Simulation summary

Q: What does LAK on r2SCAN geometries give for a Zn atom (neighbours O at 1.93, 1.99, 2.02 and 2.14 Å; nearest metal Zn at 2.71 Å; 3.87 Å from the defect) at an O vacancy holding one H (charge 0; as H on metal; the missing O was bonded to 2 In and 1 Ga; nearest metals Ga at 1.7 Å, In at 2.6 Å, Ga at 2.9 Å, Zn at 3.2 Å and Ga at 3.5 Å) in amorphous InGaZnO4 of low density (5.53 g/cm³) (remark: a learned potential made the glass; it may ionize in a larger cell; this form is never the stable one in HSE06)?
A: The s-projected atomic spin population (PAW sphere) is 0.005 electrons, the l = 1 projected spin population in the atom's PAW augmentation sphere is 0.001 electrons and the d-orbital spin population in the atom's PAW sphere is 0.003 electrons.